When a short-circuited W(110)/HfO$_2$(100)/W(110) capacitor with a tetragonal (P42/nmc) film (8 cation planes thick, clamped to the polar phase's lattice, pseudocubic indices, fourfold axis in the plane along the polar phase's long axis, bcc W strained to fit the film, abrupt single-domain model) is calculated with TASK on r²SCAN+rVV10 geometries (remark: the same calculation in HSE06 missed its lab check), the Φ$_{Bn}$ averaged over both interfaces is 1.81 eV and the two-interface average hole barrier Φ$_h$ is 4.17 eV.
We ran ωB97X-D3(BJ) on gaseous TiF4(AsH3)⁻ (doublet, anion of: (arsine)tetrafluorotitanium) and found that its ZPVE is 0.852 eV.
We ran rev-vdW-DF2 on inward diffusion of O at the Al/Sc-terminated Al3Sc(111) surface (the most weakly bound atom of an adsorbed layer of 4.6 O atoms/nm² (4 per cell), with the others left on the surface, from its most stable site up to 2.15 Å deep to that 2.15 to 4.3 Å deep) (remark: not checked against measurements; a lower route may have been missed) and found that its overall barrier height excluding zero-point energy is 1.10 eV, its ZPE-corrected barrier minus uncorrected barrier is -0.02 eV and its rate prefactor ν at 300 °C is 7e+12 s⁻¹.
We ran transition-state theory on rev-vdW-DF2//r²SCAN+rVV10 on the etch step (*Si)(*SiF)SiF2 + HF(g) → (*SiF)SiF3 + *SiH (HF breaking the Si-Si back bond; once the site has reacted with 1 F2) on F-Si(110) surface with each top Si atom singly terminated (A$_{cell}$ = 1.25 nm²) (remark: r2SCAN+rVV10 missed its lab check on barriers) and found that its decadic logarithm of the barrier-crossing frequency per vacant site in s⁻¹ from the gas at 1 Torr and 25 °C is -15.6, its decadic logarithm of the barrier-crossing frequency per vacant site in s⁻¹ from the gas at 1 Torr and 250 °C is -7.9, its decadic logarithm of the barrier-crossing frequency per vacant site in s⁻¹ from the gas at 1 Torr and 600 °C is -3.7, its log10 of the rate constant in s⁻¹ for reaction from the adsorbed state at 25 °C is -9.9 and its log10 of the rate constant in s⁻¹ for reaction from the adsorbed state at 250 °C is -0.8.
We ran ωB97M(2)//PBE0-D3(BJ) on the gas-phase reaction GeH2 → Ge + H2 (remark: not checked against measurements) and found that its reaction enthalpy at 298 K is 125.8 kJ mol⁻¹.
We ran r²SCAN+rVV10 on the reaction Si-N + NH3 → Si-NH2 + H-N of one molecule with one Si-N bond in a-SiCN:H with 21 at.% H (modeled as Si$_{46}$N$_{32}$C$_{26}$H$_{28}$) (at one 1.86 Å bond picked as typical, with the attacked Si bonded to 2 N and 2 C, and the leaving N to 3 Si at angles of 117° and 128° to the bond, with the molecule beside it, before it reacts) (remark: the glass is a bond-switching model; other bonds change too) and found that its distance between the attacked Si and the leaving N is 1.86 Å, its distance from the molecule-derived N to the attacked Si site is 5.34 Å, its distance of the transferred hydrogen atom from the molecule's nitrogen atom is 1.03 Å and its interatomic distance between the departing N and the migrating H is 4.45 Å.
When the recoil ejection of Al from the surface of bare RuAl(110) (kick along the outward normal to the Al atom, which has 6 Al-Ru and 4 Al-Al bonds to the surface and lies 0.01 Å below the highest atom, 1.00 nm² cell at 0 K) is calculated with r²SCAN molecular dynamics (remark: not checked against measurements; r2SCAN probably overstates the slab's magnetism; from the kinematics of one elastic head-on hit from behind, so not a sputtering threshold), the incident He ion energy E$_i$ at which T$_{max}$ reaches the recoil threshold is 16.5 eV, the incident Ne ion energy E$_i$ at which T$_{max}$ reaches the recoil threshold is 7.57 eV, the incident Ar ion energy E$_i$ at which T$_{max}$ reaches the recoil threshold is 7.71 eV, the incident Kr ion energy E$_i$ at which T$_{max}$ reaches the recoil threshold is 10.1 eV, the incident Xe ion energy E$_i$ at which T$_{max}$ reaches the recoil threshold is 13.1 eV and the electron energy at which the maximum energy transfer T$_{max}$ equals the threshold recoil energy is 84.3 keV.
When an O atom (bonded to 2 In and 2 Ga; 3.91 Å from the defect) at an O vacancy holding one H (charge -1; as H on metal; the missing O was bonded to 1 In, 1 Ga and 1 Zn; nearest metals Zn at 1.5 Å, Ga at 1.6 Å, In at 2.4 Å, Ga at 3.1 Å and Zn at 3.3 Å) in a-In–Ga–Zn–O with cation ratio In:Ga:Zn = 1:3:2 is calculated with HSE06 on r²SCAN geometries (remark: such values missed their lab check; a learned potential made the glass; the structure isn't a minimum in HSE06; metals trap two of the electrons, and in HSE06 such forms are almost never as stable as charge +1), the electric quadrupole coupling constant C_Q of the O-17 nucleus is 3.79 MHz.
When the gas-phase dissociation Ru(allyl)I(CO)2 → RuI(CO)2 + allyl is calculated with B2GP-PLYP-D3(BJ)//ωB97X-D3(BJ) (remark: not checked against measurements), the ΔE$_{diss}$(0 K) is 2.71 eV.
We ran LAK on r²SCAN geometries on an O atom (bonded to 2 In and 2 Zn; 2.46 Å from the defect) at an O vacancy holding two H (charge 0; as two H on metals; the missing O was bonded to 1 In and 3 Zn; nearest metals Zn at 1.9 Å, In at 2.0 Å, Zn at 2.1 Å, Zn at 2.9 Å and Zn at 3.1 Å) in InGaZnO$_4$ in a low-density amorphous state at 4.75 g/cm³ (remark: such values missed their lab check; a learned potential made the glass) and found that its electric quadrupole coupling constant C_Q of the O-17 nucleus is -2.10 MHz.
We ran DD-RSH-CAM on Si on O's site in α-Al2O3 (R-3c) (remark: the host's gap may be too wide) and found that its transition level ε(4+/3+) measured from the VBM is 5.66 eV, its transition level ε(4+/3+) measured down from the CBM is 4.32 eV, its transition level ε(0/1-) measured from the VBM is 6.95 eV, its transition level ε(0/1-) measured down from the CBM is 3.03 eV, its transition level ε(1-/2-) measured from the VBM is 7.76 eV and its transition level ε(1-/2-) measured down from the CBM is 2.22 eV.
We ran r²SCAN+rVV10 on a surface Co atom (bonded to 9 Co, and to F of the adsorbate; 0.1 Å above the adsorbate-free surface's top heavy atom; one of 4 alike) beside reacted F2 (split into 2 × F (on Co)) on bare Co(0001) slab (at a coverage of 1.19/nm²) (remark: other products may be lower) and found that its smallest bonded Co–Co distance is 2.39 Å, its longest Co-Co bond distance is 2.60 Å and its bond length between surface Co and adsorbate F is 2.01 Å.